Calculated properties

W6 on θ-TaN(0001) terminated by a full NH layer in place of the next N, lowest form found, unreacted with the surface by GGA-PBEsol (remark: the same calculation in r2SCAN+rVV10 missed its lab check; a larger cell may hold a lower, longer shape; rests on an intact structure that is metastable against reacting with the surface; an idealized termination) => average adatom–adatom binding energy per atom of the cluster, isolated-adatom reference (positive = attractive) 1.16 eV, energy cost of splitting off one atom as an isolated adatom 1.57 eV, energy per atom above the bulk-metal reference 2.90 eV, E_bind per atom, free-atom reference (positive = stable) 6.24 eV, fragmentation energy into adsorbed clusters of 4 and 2 atoms 1.98 eV, fragmentation energy into adsorbed clusters of 3 and 3 atoms 2.12 eV
α-Al2O3(0001)-supported In_5 cluster (bare support), lowest form found, unreacted with the surface by r²SCAN+rVV10 (remark: this method missed its lab check; the flat form isn't level) => average adatom–adatom binding energy per atom of the cluster, isolated-adatom reference (positive = attractive) 0.48 eV, energy cost of splitting off one atom as an isolated adatom 0.66 eV, E_bind per atom, free-atom reference (positive = stable) 2.26 eV, fragmentation energy into adsorbed clusters of 3 and 2 atoms 0.98 eV
Cu_2 cluster on α-cristobalite SiO2(101) (4.9 NH2/nm²), lowest form found, unreacted with the surface by HSE06+D3(BJ)//r²SCAN+rVV10 (remark: the same calculation in r2SCAN+rVV10 missed its lab check; may include a change of the surface itself; the surface is metastable, as it has a lower form) => average adatom–adatom binding energy per atom of the cluster, isolated-adatom reference (positive = attractive) 0.97 eV, energy cost of splitting off one atom as an isolated adatom 1.95 eV, E_bind per atom, free-atom reference (positive = stable) 1.69 eV
4-atom nickel cluster supported on bare β-Si3N4(0001), lowest form found, unreacted with the surface by rev-vdW-DF2 (remark: the same calculation in r2SCAN+rVV10 missed its lab check; the surface is metastable, as it has a lower form) => average adatom–adatom binding energy per atom of the cluster, isolated-adatom reference (positive = attractive) 0.05 eV, energy cost of splitting off one atom as an isolated adatom 0.06 eV, energy per atom above the bulk-metal reference 0.29 eV, fragmentation energy into adsorbed clusters of 2 and 2 atoms 0.05 eV
Ta2 cluster on Mo(110), lowest form found, unreacted with the surface by RPBE (remark: the same calculation in r2SCAN+rVV10 missed its lab check) => average adatom–adatom binding energy per atom of the cluster, isolated-adatom reference (positive = attractive) 0.27 eV, energy cost of splitting off one atom as an isolated adatom 0.53 eV, energy per atom above the bulk-metal reference 0.80 eV, E_bind per atom, free-atom reference (positive = stable) 6.68 eV
5-atom Cu cluster on CH3-terminated Si(111), with one CH3 per top-layer Si atom, lowest form found, unreacted with the surface by r²SCAN+rVV10 (remark: this method missed its lab check; an atom lies within the surface; may include a change of the surface itself; includes the cost of raising sunken adatoms to the surface) => average adatom–adatom binding energy per atom of the cluster, isolated-adatom reference (positive = attractive) -0.19 eV, energy cost of splitting off one atom as an isolated adatom 0.30 eV
Ti4 cluster on Ta(110), lowest form found, unreacted with the surface by GGA-PBEsol (remark: the same calculation in r2SCAN+rVV10 missed its lab check; a cluster changed between flat and heaped in this method; its magnetic state differs between methods) => average adatom–adatom binding energy per atom of the cluster, isolated-adatom reference (positive = attractive) 0.42 eV, energy cost of splitting off one atom as an isolated adatom 0.62 eV, energy per atom above the bulk-metal reference 0.07 eV, E_bind per atom, free-atom reference (positive = stable) 5.75 eV, fragmentation energy into adsorbed clusters of 2 and 2 atoms 0.88 eV
4-atom Sn cluster on the TiN(111) surface terminated with a monolayer of NH substituting for the next N layer, lowest form found, unreacted with the surface by r²SCAN+rVV10 (remark: this method missed its lab check; a lower flat form between the capping groups may have been missed; an idealized termination) => average adatom–adatom binding energy per atom of the cluster, isolated-adatom reference (positive = attractive) 0.12 eV, energy cost of splitting off one atom as an isolated adatom 1.15 eV, E_bind per atom, free-atom reference (positive = stable) 2.59 eV, fragmentation energy into adsorbed clusters of 2 and 2 atoms 1.59 eV